First-principles data

| Crystal | System | Theory | Result |
|---|---|---|---|
| gaseous CH3NH2 | - | PBE0-D3(BJ) | permanent electric dipole moment 1.29 D; HOMO level -6.86 eV; theoretical ΔE_HOMO-LUMO 6.68 eV; ZPE 168.6 kJ/mol; S_m° (T = 298 K) 241 J/(mol K) |
| gaseous Hf(OOH)Cl3 | - | ωB97X-D3(BJ) | permanent dipole moment 2.51 D |
| gaseous TaCl4I | - | ωB97X-D3(BJ) | permanent dipole moment 0.58 D |
| an isolated pair of neutral K and Rb atoms | lowest electronic state found, positive if the Rb end is positive | scalar-relativistic r2SCAN | net electric dipole at a pair distance of 0.25 Å 2.51 D; net electric dipole at a pair distance of 0.3 Å 1.89 D; net electric dipole at a pair distance of 0.35 Å 1.25 D; net electric dipole at a pair distance of 0.4 Å 0.90 D; net electric dipole at a pair distance of 0.45 Å -1.13 D; net electric dipole at a pair distance of 0.5 Å -0.81 D |
| gaseous GeBr3 | name: tribromogermyl radical | ωB97M-V without VV10//ωB97X-D3(BJ) | total dipole moment 0.96 D |
| pair of neutral Be and In atoms in vacuum | lowest state found, a positive value means In is the positive end of the dipole | scalar-relativistic r2SCAN | net electric dipole at a pair distance of 0.125 Å -0.33 D; net electric dipole at a pair distance of 0.15 Å -0.35 D; net electric dipole at a pair distance of 0.2 Å -0.12 D; net electric dipole at a pair distance of 0.25 Å 0.10 D; net electric dipole at a pair distance of 0.3 Å -0.06 D; net electric dipole at a pair distance of 0.35 Å -0.26 D |
| gaseous NbBr4Cl | - | ωB97X-D3(BJ) | permanent dipole moment 0.11 D |
| gaseous RuFCl | name: chlorofluororuthenium | ωB97M-V without VV10//ωB97X-D3(BJ) | total dipole moment 0.02 D |